First-principles data

Within r²SCAN+rVV10, a surface F atom (bonded to Hf; 0.5 Å below the adsorbate-free surface's top heavy atom) beside intact adsorbed W(CO)6 on surface-fluorinated (-111)-oriented monoclinic HfO<sub>2</sub> (fluorine areal density 18.3 nm⁻²) (at a coverage of 0.76/nm²) (remark: the surface is metastable, as it has a lower form; a bond of the surface opens) is found to have an interatomic distance between bonded F and Hf atoms of 1.91 Å.